pristine (-111) facet of m-HfO2, S atom (in ClOS; bonded to O and Cl, and to O of the surface) of reacted SOCl2 (split into ClOS (on Hf and O) and Cl (on Hf)), adsorbed at an areal density of 0.76/nm² by PBEsol ΔSCF on r2SCAN+rVV10 geometries (remark: not checked against measurements; other products may be lower; less sure, as electrons probably drifted into a level that the hole pulls down) → S 2p3/2 binding energy shift vs. gaseous SOCl2 (reference S bonded to O and 2 Cl) -1.84 eV
monoclinic zirconia (P21/c, no. 14), Ga on the Zr site (GaZr), spin-polarized, total moment 2 μB at charge state +1 and 1 μB at charge state 0, not the lowest-energy structure but a metastable one at charge state +1 by HSE06 (remark: the same atoms are lower as another defect; such energies were too low in their lab check) → Eem^vert (e⁻ capture, initial q = +1) 3.65 eV
the aqueous cleavage of the Si-O bond of SiF3-OSi(OH)F2 (a cluster model of SiO2) by water (helped by H3PO4), 3 further explicit waters, etchant at 1 mol/L, a second alternative to the lowest path found, associative path by ωB97M-V/C-PCM//B3LYP-D4 (remark: this method missed its lab check; rough, as a constrained structure stands in for a saddle) → Gibbs energy of activation at 25 °C taken as the largest increase from the reactants or any preceding minimum 60.3 kJ mol⁻¹
a-In–Ga–Zn–O with cation ratio In:Ga:Zn = 1:3:6, Ga atom (neighbours O at 1.79, 1.84, 1.84 and 1.89 Å; nearest metal Ga at 3.00 Å; 3.64 Å from the defect) at an O vacancy (charge +2; the missing O was bonded to 1 Ga and 3 Zn; nearest metals Zn at 1.7 Å, Ga at 2.3 Å, Ga at 2.6 Å, Zn at 2.8 Å and Zn at 2.8 Å) by HSE06 ΔSCF on r2SCAN geometries (remark: not checked against measurements; a learned potential made the glass; includes a lasting rearrangement of the glass; without the cell's charged background, about 0.2 eV higher per unit of positive charge) → XPS chemical shift ΔEb of the Ga 2p level relative to its mean in the defect-free film -0.18 eV
N2 adsorbed on Ru(0001) precovered with 2.9 PF3 per nm², 1.02 nm² cell by rev-vdW-DF2 → adsorbate net charge from Bader charge analysis -0.20 e, adsorption-induced work function change 0.02 eV, highest harmonic wavenumber of the adsorbate 2143 cm^-1
near-interface Ge dangling bond (back bonds: 2 Ge, 1 O) in GeO2 on Ge(001), 0.9 Å into the Ge from interface 1, total charge 0, reaction: Ge• + HF → Ge-F + H by HSE06 (remark: one path at one site in one model; not checked against measurements) → initial-state energy, EIS, with the lone neutral dangling bond and HF in the gas phase as the energy zero 0.04 eV, reaction energy referenced to isolated reactants, with the products fully separated 1.43 eV
decomposition of chemisorbed or physisorbed C2H5 to surface-bound CH3CH and H on Al/Ru-terminated RuAl(110) by r2SCAN+rVV10//rev-vdW-DF2 (remark: the same calculation in rev-vdW-DF2 missed its lab check; the slab's lower magnetic state isn't used) → activation energy from the adsorbed reactant 0.21 eV
an O vacancy near the interface of amorphous Al2O3 on monolayer WSe2, 1.7 Å into the amorphous Al2O3 from interface 1 by TASK (remark: one site in one model; a metastable level in HSE06; a lower structure may be missing; the same calculation in HSE06 missed its lab check) → trap level Et(+2/+1) measured from EV of the WSe2 monolayer 0.13 eV
a single Au adatom on monolayer h-BN under 1.5% of biaxial tension by rev-vdW-DF2 (remark: the same calculation in r2SCAN+rVV10 missed its lab check on barriers) → activation energy for adatom hopping along the easiest direction 0.041 eV
AlN(10-10) surface with each top-layer Al capped by one NH2 and each top-layer N by one H, band of the Al-N stretch of NH2 bonded to Al (4 modes per cell) at the reacting site after the step N-H* + N-Hf(NH2)3* → (N)2Hf(NH2)2* + NH3 (earlier: HfCl4 binds at N-H and loses Cl as HCl, then NH3 replaces the grafted group's Cl with NH2, releasing HCl (three times)), simulation cell of 0.9 nm² by PBEsol (remark: the product may have lower forms) → average length of the bonds undergoing the stretching vibration 1.831 Å
aqueous-phase H2O + SiF3-SiF3 step cleaving the Si-Si bond (cluster representation of silicon), model with 3 extra explicit waters, reacting associatively in pure water by ωB97M-V/SMD//B3LYP-D4 (remark: this method missed its lab check) → ΔG(isolated reactants → IM3) at 25 °C (bond broken and new group on the center in IM3) 4.6 kJ mol⁻¹, free energy of the product complex with respect to the isolated reactants at 25 °C -125.5 kJ mol⁻¹
hydroxylated alpha-Al2O3 (0001) carrying 15.3 × 10¹⁴ bridging OH/cm², band of the bend of OH bonded to two Al (the 2nd highest in wavenumber of 4 such; one mode per cell) at the reacting site after the step O-SiMe3* + AlMe3 → O-AlMe2* + SiMe4 (earlier: SiMe3(NMe2) binds at O-H and loses NMe2 as HNMe2), simulation cell of 1.4 nm² by PBEsol (remark: such values missed their lab check in r2SCAN+rVV10; the product may have lower forms) → harmonic frequency 842 cm^-1
zinc-blende ZnS (F-43m, no. 216), S-on-Zn antisite (SZn), N↑ − N↓ equivalent to 0 μB at q = 0 and 1 μB at q = -1 by HSE06 → ΔQ in the one-dimensional configuration coordinate diagram (0/-1) 6.32 amu^½ Å, maximum atomic displacement between charge states 0 and -1 0.61 Å
NH3-assisted hydrolysis of the Si–O bond in the silicon oxynitride cluster model Si(NH2)2(OH)-OSiH3 in aqueous solution, microsolvated by 3 extra waters, 1 mol/L etchant, associative route by ωB97M-V/SMD//B3LYP-D4 (remark: this method missed its lab check) → ΔE_elec of the reactant complex vs. separated reactants -41.7 kJ mol⁻¹, electronic energy of the first transition state (Si–O bond formation with hydrogen transfer) with respect to the isolated reactants -10.9 kJ mol⁻¹, electronic energy of adduct IM1 with respect to the separated reactants -56.2 kJ mol⁻¹, electronic energy of TS2 (H transfer) relative to the separated reactants -32.4 kJ mol⁻¹, E_elec rel. to isolated reactants (2nd intermediate, adduct) -80.9 kJ mol⁻¹, relative electronic energy of TS3 (transfer of 2 H, separated reactants = 0) -27.8 kJ mol⁻¹
bare (111)-oriented nickel surface, ordered monolayer of the amine C8H19N (R-NH2 → RNH2*, R = octyl), Γ = 4.81 molecules nm⁻², 1/cell by rev-vdW-DF2 (remark: not checked against measurements; uncertain by about 0.2 μB) → spin moment of the ferromagnetic slab after coating minus that before -0.2 μB per molecule
4H-silicon carbide, pair made of Ga on the Si site and vanadium on the Si site, ground-state structure at each charge state q by r2SCAN (remark: not checked against measurements) → transition level ε(0/-) measured from the VBM 1.45 eV, ∂(ε(0/-1) − E_VBM)/∂P 12 meV/GPa, d[EC − ε(0/-1)]/dP -10 meV/GPa
amorphous-phase LaAlO3, one Ar atom by transition-state theory on r2SCAN on r2SCAN+rVV10 geometries (remark: not checked against measurements; a learned potential made the glass; uncertain by an order of magnitude or more; a real film may be far more permeable; in some cells one of the path's saddles is unconfirmed, so the barrier may be too low) → decadic logarithm of the gas permeability coefficient in mol/(m s Pa), low-concentration limit, 25 °C, median of 5 model cells -75.9, decadic logarithm of the gas permeability coefficient in mol/(m s Pa), low-concentration limit, 200 °C, median of 5 model cells -53.2, decadic logarithm of the gas permeability coefficient in mol/(m s Pa), low-concentration limit, 400 °C, median of 5 model cells -41.7
OH-terminated bixbyite Y2O3(111) with a bridging OH density of 3.1 nm⁻², Cl atom (in Cl3Hf; bonded to Hf, and to Y of the surface; one of 2 alike) of reacted HfCl4 (split into Cl3Hf (on O and Y) and Cl (on Y)), adsorbed at an areal density of 0.52/nm² by HSE06 ΔSCF on r2SCAN+rVV10 geometries (remark: not checked against measurements; other products may be lower) → Cl 2p3/2 core-level shift (CLS) from the line of Cl bound to Hf in gas-phase HfCl4 -4.01 eV
reaction HBr* → Br* + H* on Si/Ti-terminated C54-TiSi2(131) (axes a < b < c) by harmonic transition-state theory on r2SCAN+rVV10//rev-vdW-DF2 (remark: the same calculation in rev-vdW-DF2 missed its lab check on barriers; probably too high; no saddle, as the path falls straight to the products) → log10 of the backward rate constant in site⁻¹ s⁻¹ at 300 °C and unit coverages -1.1, log10 γ at 300 °C, γ = reaction probability per gas-surface collision 0.0
pentatitanium trisilicide (P63/mcm, no. 193), one Br atom captured by the Ti monovacancy, energetically most favorable Ti site by RPBE on rescaled r2SCAN geometries (remark: not checked against measurements; includes the vacancy's move to another kind of site) → log₁₀(N_vac/N_host) for a trapped Br fraction of 0.5 at T = 100 °C -7.1, log₁₀(N_vac/N_host) for a trapped Br fraction of 0.5 at T = 400 °C -4.6, log₁₀(N_vac/N_host) for a trapped Br fraction of 0.5 at T = 800 °C -3.5
rhombohedral germanium telluride, O on the Te site (OTe) by DD-RSH-CAM (remark: a further charge may be stable; this method missed its lab check) → most positive stable charge state 0.00 e, lower end of the stable charge-state range -3 e
hexacarbonyl(tert-butylacetylene)dicobalt adsorbed on pristine Ti(0001), molecular adsorption, coverage 0.84 nm⁻² by rev-vdW-DF2 (remark: the program warned about an electronic state; partly dissociated, with a bond stretched by over 18%; at best metastable, as a reacted form is lower in r2SCAN+rVV10) → shortest adsorbate–surface Co–Ti distance 2.48 Å
bare Al(111), ordered monolayer of the thiol C18H38S (R-SH → RS* + ½ H2, R = octadecyl), 3.63 molecules per nm², 1 per cell by r2SCAN+rVV10 on rev-vdW-DF2 geometries (remark: not checked against measurements) → work function of the surface without the monolayer 4.17 eV
Ni solute at the Σ7(321)[-111] STGB of fcc Cu, solute coverage of one atom per 0.96 nm² by r2SCAN (remark: this method missed its lab check) → min E_seg vs. substitutional solute in bulk Cu (E_seg < 0: segregation favored) 0.01 eV